Simulation summary

r2SCAN meta-GGA run on Fe6Co9Cu (P4/mmm) finished: formation energy from the elements = -0.13 eV atom⁻¹
r2SCAN+U run on NaBe2CrO4 (R-3m) finished: formation energy from the elements = -2.56 eV atom⁻¹
DFT (PBE) run on Cr3Re2 (I4/mmm) finished: formation energy from the elements = 0.05 eV atom⁻¹
r2SCANh run on Hf5Lu2O13 (#1) finished: formation energy from the elements = -3.83 eV atom⁻¹